{"compound": "B1 CdO", "system": "pressure: 6 GPa", "lab value": "CdO (Fm-3m): optical gap = 2.3 eV (undoped)", "method": "r2SCAN", "calculated E_g [eV]": 0.18}